Computed values

r2SCAN+rVV10 gives the etch step Br(g) → Br (on its neighbour Si), with the surface's Si-Si parted (the first reaction of Br• near the Si-Si chain bond of (*Si)(*SiF)2SiF) on Si(110) with one F bonded to every outermost Si atom (1.25 nm² surface cell) (remark: this method missed its lab check on barriers; another bond may react more easily; no saddle was found; semilocal DFT tends to lower or remove radicals' barriers) an E_TS − E_IS of 0.00 eV. RPBE//r2SCAN+rVV10 gives the etch step (*O)2Si(OH)2 + H2O(g) → (*O)Si(OH)3 + *OH (H2O breaking the Si-O back bond; once the site has reacted with 1 H2O) on α-cristobalite SiO2 (101) slab, NH2 coverage 4.9 nm⁻² (1.63 nm² surface cell) (remark: r2SCAN+rVV10 missed its lab check on barriers; the surface is metastable, as it has a lower form) a forward barrier from the adsorbed state of 1.43 eV, a transition-state energy minus the sum of the isolated reactant energies of 1.37 eV and a ΔE‡_rev of 0.84 eV. RPBE//r2SCAN+rVV10 predicts that the etch step H2O2(g) → H2O (near the surface, with no covalent bond to it) + O (on its neighbour Si and a further Si), with the surface's Si-Si parted (the first reaction of H2O2 near the Ge-Si back bond of (*Si)2(*SiH)GeH) on H-terminated Si0.5Ge0.5(100)-(2×1) surface with one H per dimer atom (near the site: one Si atom starts bonded to Si at 2.35, Ge at 2.38, Ge at 2.40, Ge at 2.41 Å, 1.22 nm² cell) (remark: r2SCAN+rVV10 missed its lab check on barriers; another bond may react more easily; one random arrangement of the alloy) has an activation energy E_a, referenced to the adsorbed state of 0.73 eV, a relative energy of the transition state, with the separated reactants as zero of 0.85 eV, a backward reaction barrier of 4.91 eV and an effective activation energy E_a,eff (largest uphill climb from any state to a later one) of 0.85 eV. HSE06-D3(BJ)//r2SCAN+rVV10 with a CCSD(T) cluster correction predicts that the etch step (*Ge)SiF3 → *GeF + SiF2(g) (SiF2 leaving) on Ge(111), with one H on each top Ge atom (1.25 nm² cell) (remark: r2SCAN+rVV10 missed its lab check on barriers; the saddle may be that of another motion) has a reaction barrier height of 2.82 eV, a reverse activation energy relative to the adsorbed products of 0.14 eV and an effective activation energy E_a,eff (largest rise from any state to any subsequent state, desorption included) of 3.06 eV. r2SCAN+rVV10 gives the reaction O-H* + GeCl4 → O-GeCl3* + HCl (first ligand exchange) on α-Al2O3(0001) bearing 15.3 bridging OH per nm² (hydroxylated) (1.37 nm² supercell) (remark: this method missed its lab check on barriers) a forward barrier from the adsorbed state of 0.57 eV, an energy of the activated complex with the isolated reactants taken as zero of 0.07 eV and an overall ΔE‡ including the desorption step (greatest rise from any state to any that follows it) of 0.60 eV. HSE06-D3(BJ)//r2SCAN+rVV10 predicts that the reaction N-H* + AlHMe2 → N-AlMe2* + H2 (first ligand exchange) on AlN(10-10) with Al-NH2 and N-H surface groups, one on each top Al and N atom (0.93 nm² surface cell) (remark: r2SCAN+rVV10 missed its lab check on barriers) has an E_a (relative to the adsorbed state) of 0.91 eV, a ΔE‡ measured from the infinitely separated reactants of -0.90 eV and a barrier for the back reaction out of an intermediate of 0.20 eV. r2SCAN+rVV10 gives the reaction N-H* + AlMe2Cl → N-AlMe2* + HCl (first ligand exchange) on β-Si3N4(0001) with 6.0 NH2 and 6.0 NH per nm² (1.50 nm² cell) (remark: this method missed its lab check on barriers; the saddle may be that of another motion) a forward barrier from the adsorbed state of 1.81 eV, an energy of the activated complex with the isolated reactants taken as zero of 0.00 eV, an E_b,rev from an intermediate state of 0.28 eV and an overall ΔE‡ including the desorption step (greatest rise from any state to any that follows it) of 2.04 eV. HSE06-D3(BJ)//r2SCAN+rVV10 gives the reaction H* + H* → H2(g) (recombinative desorption) at the two atoms of one dimer (Si-H and Si-H) on H-covered 3C-SiC(001)-2×1 (1.52 nm² cell) (remark: r2SCAN+rVV10 missed its lab check on barriers; a higher saddle may lie on the way; other bonds change too) a forward activation energy of 3.58 eV and a reverse activation energy from the adsorbed products of 0.45 eV. ωB97M-V//r2SCAN+rVV10 predicts that the ligand transfer F* + AlCl(CH3)2 → CH3* + AlFCl(CH3), which hands CH3 to a top Zr atom (originally bonded to 5 F and 3 O; already with 2 CH3 in place of as many F) on fluorinated m-ZrO2(-111) with 18.0 F/nm² (1.33 nm² surface cell) (remark: r2SCAN+rVV10 missed its lab check on barriers; a higher saddle may lie on the way; a surface atom is also pulled from its site; the barrier may be largely the molecule's release from another site; the starting surface has a lower form; the surface is metastable, as it has a lower form) has an activation energy E_a, referenced to the adsorbed state of 1.61 eV, a relative energy of the transition state, with the separated reactants as zero of 0.15 eV, a reverse activation energy from the adsorbed products of 1.11 eV and an E_a,overall (largest rise from any state to a later one, incl. desorption) of 2.83 eV. ωB97M-V//r2SCAN+rVV10 gives the ligand transfer F* + AlCl(CH3)2 → CH3* + AlFCl(CH3), which hands CH3 to a top Hf atom (originally bonded to 6 F; already with 2 CH3 in place of as many F) on (100) HfF4 (1.52 nm² surface cell) (remark: r2SCAN+rVV10 missed its lab check on barriers; a lower path may exist; the barrier may be largely the molecule's release from another site) an activation energy E_a, referenced to the adsorbed state of 2.13 eV and a relative energy of the transition state, with the separated reactants as zero of 0.53 eV.